evGW0 from r²SCAN run on monoclinic Ba6Si2O (P2_1/c, monoclinic) finished: least direct gap by evGW0 = 0.27 eV
r2SCAN meta-GGA run on orthorhombic Au2SrP4(001) surface (Fddd, orthorhombic) (remark: may be polar) finished: surface energy = 0.74 J/m²
r2SCAN meta-GGA run on CrB-type AlHf(130) surface finished: surface energy = 2.03 J/m²
r2SCAN meta-GGA run on tetragonal Sn2AuPtBa (P4/nmm, tetragonal) finished: volume = 25.1 Å³ per atom
r²SCAN+rVV10 run on beta-In2CdSe4 (I-4, tetragonal), spin-restricted finished: energy of formation = -0.71 eV per atom
r²SCAN+rVV10 run on orthorhombic NaTeF5(101) surface (Pnma, orthorhombic) finished: surface energy = 0.27 J/m²
r2SCAN meta-GGA run on rhombohedral Zn4SeS3 (R3m, rhombohedral) finished: energy of formation = -0.94 eV per atom
HSE06 hybrid DFT run on antifluorite Be2C finished: calculated least direct gap = 5.17 eV, density = 2.50 g/cm³, energy above competing phases = -296 meV/atom [experiment: density = 2.44 g/cm³ (given as specific gravity)]